Computed values

compound & functional & remark & grain boundary energy [J/m²] \\
\hline
(701)/[010] symmetric tilt GB of β-Sn & RPBE & the same calculation in r2SCAN missed its lab check; may depend on the cell's size; the boundary is a wide layer; sensitive to the k-points & 0.183 \\